DFT results

1. quartz (silica) (space group P3_221, trigonal), palladium substitutional on silicon (Pd_Si), in its lowest form at each charge: HSE06 (remark: the supercell may bias an open shell's anisotropy; not checked against measurements) change in defect formation energy at -1.5% volumetric strain under hydrostatic deformation, charge state +1, Fermi level at the VBM -9 meV, change in defect formation energy at +1.5% volumetric strain under hydrostatic deformation, charge state +1, Fermi level at the VBM 17 meV, formation enthalpy change of the defect in charge state +1 with -2% equibiaxial strain in the (001) plane, Fermi energy at the valence-band edge -136 meV, formation enthalpy change of the defect in charge state +1 with +2% equibiaxial strain in the (001) plane, Fermi energy at the valence-band edge 170 meV, change in defect formation energy at -1% strain under uniaxial stress along [100] for charge state +1, most favorable orientation, Fermi level at the VBM -52 meV, change in defect formation energy at +1% strain under uniaxial stress along [100] for charge state +1, most favorable orientation, Fermi level at the VBM 8 meV
2. the reaction AlH2Cl* → AlHCl* + H* on Al-terminated γ-TiAl(110): r2SCAN+rVV10//rev-vdW-DF2 (remark: the same calculation in rev-vdW-DF2 missed its lab check; a bond is so stretched that an adsorbate may be little more than its pieces; the slab's lower magnetic state isn't used) activation energy (Ea) relative to the adsorbed reactant state 0.14 eV